Simulation summary

Formula & Symmetry & System & Method & Remark & Result \\
\hline
C18H10Cl2N2O4 & P21/c & at 2 GPa & r2SCAN+D3(BJ) & - & lowest optical phonon at the zone centre (negative if imaginary) 48.98 cm⁻¹ \\
carbon ditelluride & Cmce, no. 64 & at 3 GPa & vdW-DF-C09 & - & lowest optical phonon at the zone centre (negative if imaginary) -52.80 cm⁻¹ \\
Cl1 La2 N1 O1 & P3m1, no. 156 & - & DFT (r2SCAN) & - & lowest optical phonon at the zone centre (negative if imaginary) 107.1 cm⁻¹ \\
Al2 In1 Zr1 & P4/mmm, no. 123 & - & vdW-DF2 & - & lowest optical phonon at the zone centre (negative if imaginary) 103.2 cm⁻¹ \\
Ag1 Al1 Se4 Zr1 & I-4, no. 82 & - & PET-OMAD-S (machine-learned potential) & - & lowest optical phonon at the zone centre (negative if imaginary) 29.49 cm⁻¹ \\
Co4Au5 & I4/mmm & - & SevenNet-0 (machine-learned potential) & - & lowest optical phonon at the zone centre (negative if imaginary) 38.89 cm⁻¹ \\
Ge2 Hf1 Ta1 V2 & P4mm, no. 99 & - & hybrid DFT (HSE06) & - & lowest optical phonon at the zone centre (negative if imaginary) 90.22 cm⁻¹ \\
Au1 Sb1 Te1 & C2/c, no. 15 & - & PET-OMAD-S (machine-learned potential) & doubtful: it relaxed to a cell whose proportions differ from the given one's by over 8% & lowest optical phonon at the zone centre (negative if imaginary) 35.14 cm⁻¹ \\
C3 Ti2 W2 & R3m, no. 160 & - & MACE-MPA-0 (machine-learned potential) & - & lowest optical phonon at the zone centre (negative if imaginary) 63.94 cm⁻¹ \\
Ag4 Au1 Cu1 Nb2 Te8 & I-4m2, no. 119 & - & PET-OMat-S (machine-learned potential) & - & lowest optical phonon at the zone centre (negative if imaginary) 22.19 cm⁻¹ \\
Co3 Fe2 Ni2 Pt1 & Pmm2, no. 25 & - & DFT (PBEsol) & - & lowest optical phonon at the zone centre (negative if imaginary) 127.6 cm⁻¹ \\
C2H6N10S2 & P-1 & - & rVV10 & - & lowest optical phonon at the zone centre (negative if imaginary) 92.98 cm⁻¹ \\
Hf4 N4 Nb1 & I4/m, no. 87 & - & DFT (PBEsol) & - & lowest optical phonon at the zone centre (negative if imaginary) 128.3 cm⁻¹ \\
Nb7 Ti1 & I4/mmm, no. 139 & - & DFT (r2SCAN) & - & lowest optical phonon at the zone centre (negative if imaginary) 101.5 cm⁻¹ \\
H6 Li1 Mn1 Na2 & P-3m1, no. 164 & - & PET-OMat-S (machine-learned potential) & - & lowest optical phonon at the zone centre (negative if imaginary) -91.43 cm⁻¹ \\
Ti4RuRh & P4/mmm & - & PET-OMat-S (machine-learned potential) & - & lowest optical phonon at the zone centre (negative if imaginary) 108.8 cm⁻¹ \\
SrHfSe3 & Amm2 & - & DFT (PBEsol) & - & lowest optical phonon at the zone centre (negative if imaginary) -53.73 cm⁻¹; onset of strong absorption (10 per μm) 1.268 eV; reflectance at 589 nm 37.84 %; refractive index at 589 nm 3.589; extinction coefficient at 589 nm 1.428; refractive index at 193 nm 1.911 \\
Al4 As4 Ga1 Sb1 & I-4m2, no. 119 & - & PET-OMat-S (machine-learned potential) & - & lowest optical phonon at the zone centre (negative if imaginary) 57.36 cm⁻¹ \\
Hf3 Pd1 Sb2 Zr3 & P-62m, no. 189 & - & PET-OMAD-S (machine-learned potential) & - & lowest optical phonon at the zone centre (negative if imaginary) 89.41 cm⁻¹ \\
Al2 Cu1 Ni2 Pt1 & Amm2, no. 38 & - & hybrid DFT (HSE06) & - & lowest optical phonon at the zone centre (negative if imaginary) 110.1 cm⁻¹ \\
C2H6IP & Pbca & - & rVV10 & - & lowest optical phonon at the zone centre (negative if imaginary) 15.95 cm⁻¹ \\
Be1 Mn1 S2 & I-42d, no. 122 & - & SevenNet-0 (machine-learned potential) & - & lowest optical phonon at the zone centre (negative if imaginary) 97.81 cm⁻¹ \\
SrFeSb2O6 & R3 & - & MACE-MPA-0 (machine-learned potential) & - & lowest optical phonon at the zone centre (negative if imaginary) 72.70 cm⁻¹ \\
Co2 Cu1 Zr2 & C2/c, no. 15 & - & EAM (force field) & doubtful: it relaxed to a cell whose proportions differ from the given one's by over 8% & lowest optical phonon at the zone centre (negative if imaginary) 56.87 cm⁻¹ \\
Ba1 Fe1 La1 O6 Sb1 & Cm, no. 8 & - & SevenNet-0 (machine-learned potential) & - & lowest optical phonon at the zone centre (negative if imaginary) -74.69 cm⁻¹ \\
C8 Si7 Ta1 & P3m1, no. 156 & - & PET-OMat-S (machine-learned potential) & - & lowest optical phonon at the zone centre (negative if imaginary) 55.05 cm⁻¹ \\
Cr1 In12 & Im-3, no. 204 & - & DFT (PBEsol) & not the ground state & lowest optical phonon at the zone centre (negative if imaginary) 45.61 cm⁻¹ \\
Zr4Ag3Pt5Sn4 & P-43m & - & PET-OMat-S (machine-learned potential) & - & lowest optical phonon at the zone centre (negative if imaginary) -47.61 cm⁻¹ \\
Ba2 Mo2 O5 P1 & P4/mmm, no. 123 & - & MACE-MPA-0 (machine-learned potential) & - & lowest optical phonon at the zone centre (negative if imaginary) -149.4 cm⁻¹ \\
C3 Lu1 N6 Y1 & R3, no. 146 & - & MACE-MPA-0 (machine-learned potential) & - & lowest optical phonon at the zone centre (negative if imaginary) 95.27 cm⁻¹ \\
Ag3 Cs2 Fr1 Sb2 & R-3m, no. 166 & - & PET-MAD-S 1.6 (machine-learned potential) & - & lowest optical phonon at the zone centre (negative if imaginary) 25.58 cm⁻¹ \\
Ag3 S8 Sc3 V1 & R-3m, no. 166 & - & DFT (PBEsol) & - & lowest optical phonon at the zone centre (negative if imaginary) -32.44 cm⁻¹ \\